We ran rev-vdW-DF2 on CH₂CH(ads) → CH₂(ads) + CH(ads) on Mo(321) (remark: not checked against measurements) and found that its ΔE_rxn (species adsorbed separately) is -0.09 eV.